Calculated properties

With PBE+D3(BJ), we obtain for SnPt2Se6 (No. 12) a formation enthalpy of -0.38 eV per atom. Calculations on W2GeSi3 (No. 38) with PBEsol yield a cell volume per atom of 13.8 Å³/atom. With HSE06@PBE, we obtain for Pb6S5Se (No. 164) a computed widest DOS gap near the Fermi level E_F of 0.624 eV and a computed E_LUMO − E_HOMO of 0.624 eV. With PBEsol, we obtain for TiWAl6 (No. 12) a DOS near E_F (about ±0.4 eV) of 0.300 states/eV per atom. Calculations on the (001) surface of MgTa2O6 (P42/mnm) (9.3 Å film) with PET-MAD-S 1.6 (machine-learned potential) yield a γ_surf of 2.15 J m⁻². Calculations on an isolated sheet of tetradymite-type Bi2Te2Se (number of layers: 2) with PBE+D3(BJ) yield an effective mass of electrons of 0.08 m0. Calculations on an isolated sheet of AgAlCl4 (No. 12) (layer number N = 1) with PBE+D3 yield a direction-averaged hole mass m_h (harmonic mean) of 2.190 m0. With PBEsol, we obtain for the (110) surface of HfW2CrN2 (P4mm) (8.6 Å film) (remark: doubtful) a computed band gap of 0.00 eV.